Simulation summary

amorphous oxide with a metal composition of In:Ga:Zn = 1:1:4, Ga atom (bonded to 4 O at 1.81 to 1.96 Å), defect-free, melt-quenched sample 4 | LAK on r2SCAN geometries (remark: such values missed their lab check; a learned potential made the glass) | C_Q (e²qQ/h) of ⁷¹Ga: -24.2 MHz